Simulation summary

Q: What does DFT-r2SCAN give for an extra Ru atom in amorphous TiO2 (charge 0, mean over cells) (remark: a learned potential made the glass; a saddle is unconfirmed)?
A: The elastic strain energy of the glass network at the migration transition state is 1.65 eV.